DFT results

Q: What does r2SCAN+rVV10 give for the reaction AsH3(g) + CH3* → AsH2* + CH4(g) (exchange with a surface group; the molecule's H atom bonds to the surface group's C atom, and the rest of the molecule stays on the surface) at a surface Ga atom on otherwise clean GaSb(110) (a neighbouring Sb bears H, 1.58 nm² cell) (remark: not checked against measurements)?
A: The transition-state energy relative to the adsorbed state is 1.08 eV, the energy of the transition state above the separated reactants is 0.39 eV and the reverse activation barrier measured from the adsorbed final state is 1.55 eV.

Q: What does LAK on r2SCAN geometries give for a Ga atom (neighbours O at 1.84, 1.90 and 1.91 Å; H at 1.62 Å; nearest metal Ga at 2.86 Å; 1.62 Å from the defect) at an O vacancy holding one H (charge 0; as H on metal; the missing O was bonded to 2 Ga and 1 Zn; nearest metals Ga at 1.7 Å, Ga at 1.9 Å, Zn at 2.0 Å, Zn at 3.1 Å and Ga at 3.3 Å) in amorphous Ga-Zn oxide (Ga:Zn = 2:1) (remark: not checked against measurements; a learned potential made the glass; it may ionize in a larger cell; the isotropic part lacks core polarization; this form is never the stable one in HSE06)?
A: The isotropic component of the ⁶⁹Ga hyperfine coupling tensor is -130 MHz, the smallest-magnitude principal component of the ⁶⁹Ga HFC tensor is -111 MHz, the principal value of A(⁶⁹Ga) with the second-largest magnitude is -139 MHz and the largest-magnitude principal component of the gallium-69 hyperfine interaction is -140 MHz.

Task: estimate the r2SCAN meta-GGA result for the H-decorated V_C near the SiO₂/polar-face 4H-SiC interface (at a depth of 3.8 Å in 4H-SiC, measured from interface 1 between its Si face (0001) and SiO₂) (remark: one site in one model; not checked against measurements).
Answer: energy of the passivation reaction with atoms taken from or returned to H₂ molecules, for a Fermi level in the middle of the 4H-SiC band gap (negative when exothermic) -0.43 eV

Q: What does harmonic transition-state theory on optB88-vdW//rev-vdW-DF2 give for the reaction Mo((CH3)3CN)2(N(CH3)2)2* → Mo((CH3)3CN)2(N(CH3)2)* + N(CH3)2* on Mo(321) precovered with 5.4 CO per nm² (1.67 nm² cell) (remark: the same calculation in rev-vdW-DF2 missed its lab check on clean surfaces' barriers; the barrier may be far too high, as the path may not begin at the reactant's lowest pose; may be too fast, as any rise to the separated fragments isn't counted)?
A: The log10 k_f(200 °C) in s⁻¹ is 4.9, the log10 k_f(300 °C) in s⁻¹ is 6.0, the log10 k_f(400 °C) in s⁻¹ is 6.8 and the log10 of the reactive sticking coefficient at 300 °C, neglecting site blocking by the layer is 0.0.

Task: estimate the r2SCAN+rVV10 result for ZnO:Ca (8.33 cat%), layered hexagonal structure with the layers fixed flat (0% biaxial strain relative to the wurtzite phase's (0001) plane, one Zn₄₄Ca₄O₄₈ SQS cell) (remark: not checked against measurements).
Answer: relative energy with respect to the wurtzite film 219.1 meV per formula unit

Q: What does rev-vdW-DF2 give for H(ads) on tetragonal WSi₂(112) with Si termination and 18.5 W(ads) per nm² already present (periodic surface cell of 1.24 square nanometres) (remark: the layer is metastable)?
A: The Bader charge on the adsorbate (net) is -0.45 e, the change in surface work function after adsorption is 0.02 eV and the highest-frequency harmonic mode of the adsorbate is 1330 cm-1.

Q: What does LAK on r2SCAN geometries give for an O atom (bonded to 1 In and 2 Ga at 1.80 to 2.18 Å) in In-Ga-O in the amorphous phase (In:Ga at. ratio 1:1) (no defects, quench #6) (remark: such values missed their lab check; a learned potential made the glass)?
A: The electric quadrupole coupling constant C_Q of the O-17 nucleus is 4.88 MHz.

Q: What does rev-vdW-DF2 give for the reaction Hf(N(CH3)2)4(NH3)* → Hf(N(CH3)2)4* + NH3* on Hf/N-terminated HfN(100) (remark: this method missed its lab check)?
A: The energy barrier for the surface reaction from the adsorbed initial state is 0.40 eV.

Q: What does r2SCAN meta-GGA give for an ordered alloy with bismuth at a site fraction x = 1/16 on the copper sublattice of Cu in Fm3̄m, No. 225 (neutral Im-3m Cu₁₅Bi cell, [110] uniaxial tensile loading, all other stresses relaxed to zero)?
A: The lateral strain in the [001] direction at 8.1% elongation is -8.0 %, the lateral strain in the [001] direction at 8.8% elongation is -8.8 % and the lateral strain in the [001] direction at 10% elongation is -10.9 %.

Q: What does HSE06 hybrid DFT give for a Ptᵢ center in MgAl₂O₄ spinel in Fd3̄m, No. 227 (chemical potentials referenced to the elemental phases) (remark: a lower state may be missing; a hybrid suits this metal reservoir poorly; not checked against measurements)?
A: The formation energy (E_F = E_g/2) is 8.07 eV, the favoured charge state with the Fermi energy at the middle of the band gap is 0.00 e, the ΔE_f(q = +2) with the Fermi energy at the VBM is 1.56 eV, the ΔE_f(q = +1) with the Fermi energy at the VBM is 4.63 eV and the ΔE_f(q = 0) with the Fermi energy at the VBM is 8.07 eV.

Q: What does r2SCAN+rVV10//rev-vdW-DF2 give for the reaction HCN* → CN* + H* on Ir(100) (remark: not checked against measurements)?
A: The ΔE_rxn (species adsorbed separately) is -0.14 eV.

Task: estimate the r2SCAN meta-GGA result for a B_Be center in wurtzite BeO (C1-symmetric defect with net charge -3).
Answer: length of the defect's B-O bond 1.373 Å and net integrated spin magnetization 0 μB

Task: estimate the r2SCAN+rVV10 with HSE06 band edges result for a Ca_Zn center in ZnTe.
Answer: single stable charge state of the dopant 0.00 e

Task: estimate the LAK on r2SCAN geometries result for a Zn atom (bonded to 4 O; 3.66 Å from the defect) at an O vacancy with one H 3.6 Å away (charge -1; as H on metal; the missing O was bonded to 1 In, 2 Ga and 1 Zn; the metals nearest to the vacant site are Ga at 1.3 Å, In at 1.7 Å, Zn at 2.7 Å, Ga at 3.1 Å and Zn at 3.3 Å) in In-Ga-Zn oxide (amorphous, 2:1:3 metal atomic ratio) (remark: such values missed their lab check; a learned potential made the glass; metals trap two of the electrons, and in HSE06 such forms are almost never as stable as charge +1).
Answer: ⁶⁷Zn C_Q 27.2 MHz

Q: What does r2SCAN molecular dynamics give for one impact of a neutral 25 eV H atom on reconstructed variant of F-bearing amorphous SiO₂ (target at 0 K, bombarded at normal incidence, line of incidence 0.56 Å from F (1.4 Å below the surface) and 0.92 Å from Si (2.3 Å below), depth zero at the highest host atom, negative on the vacuum side) (remark: one trajectory, not a mean; a learned potential made the glass)?
A: The slab kinetic energy at 0.1 fs is 0.00 eV, the slab kinetic energy at 1 fs is 0.00 eV, the slab kinetic energy at 2 fs is 0.00 eV, the slab kinetic energy at 2.9 fs is 0.00 eV, the slab kinetic energy at 3.9 fs is 0.16 eV and the slab kinetic energy at 5.1 fs is 0.93 eV.

Task: estimate the r2SCAN ΔSCF on r2SCAN+rVV10 geometries result for an N atom (bonded to 2 H and N, and to Al of the surface; donating an H bond to N; one of 2 alike) of intact adsorbed N2H4 on clean AlN(101̄0) slab (at a coverage of 1.08/nm²) (remark: not checked against measurements).
Answer: N 1s BE shift (reference: N attached to N and 2 H in N₂H₄ vapor) 0.58 eV, initial-state N 1s binding energy shift with respect to N bound to 2 H and another N in gaseous N₂H₄ 2.86 eV and final-state contribution to the N 1s core-level shift relative to N bonded to 2 H and N in gas-phase N₂H₄ -2.28 eV